Simulation summary

At the DFT-HSE06 level, Ba at the Rb position in RbGaPH (space group P3m1) (1 out of 9) (remark: doubtful: it includes the strain energy of another functional's geometry) shows a ΔE$_{sub}$ of 0.35 eV.
At the r²SCAN+rVV10 level, Nb substituting for V (14-fold site) in V8W (space group I4/mmm) (1 in 24) shows a ΔE$_{sub}$ of 0.24 eV.
According to DFT-PBEsol, Zn at the Mg position in Mg$_3$Y$_3$PtPd$_2$ (space group P31m) (1 out of 9) has a ΔE$_{sub}$ of -0.11 eV.
At the SevenNet-0 (machine-learned potential) level, a Co atom occupying a Cu lattice site in orthorhombic LaScCu4 (space group Cmmm) (sublattice concentration 1/16) shows a ΔE$_{sub}$ of 0.11 eV.
According to MACE-MPA-0 (machine-learned potential), Pt at the Cu position in chalcopyrite copper aluminium disulphide (1 out of 8) has a ΔE$_{sub}$ of 1.35 eV.
At the r²SCAN+D3(BJ)-ATM level, C at the O position (next to 2 V) in cubic hafnium vanadate (space group Pa$\bar{3}$) (1 out of 28) shows a ΔE$_{sub}$ of 7.58 eV.
At the DFT-PBEsol level, Ag substituting for Cd (site 2 of 3) in CdZnTe2 (space group C2) (1 in 9) shows a ΔE$_{sub}$ of 1.12 eV.
At the DFT-HSE06 level, Ga substituting for B in TaAlB (space group C2/c) (1 in 10) (remark: doubtful: it includes the strain energy of another functional's geometry) shows a ΔE$_{sub}$ of 2.97 eV.
According to vdW-DF3-opt1, As at the Si position in IrPtSi (space group F$\bar{4}$3m) (1 out of 8) (remark: doubtful: it includes the strain energy of another functional's geometry) has a ΔE$_{sub}$ of 1.80 eV.
According to PBEsol+SOC, As at the In position in α′-Ag$_3$In (1 out of 8) has a ΔE$_{sub}$ of 0.60 eV.
At the DFT (LDA) level, H at the O position in zinc aluminate spinel (space group Fd$\bar{3}$m) (1 out of 16) (remark: doubtful: it includes the strain energy of another functional's geometry) shows a ΔE$_{sub}$ of 7.46 eV.
At the DFT-r2SCAN level, Te at the Mg position in MgO$_2$ (magnesium dioxide) (space group Pa$\bar{3}$) (1 out of 16) (remark: doubtful) shows a ΔE$_{sub}$ of 9.46 eV.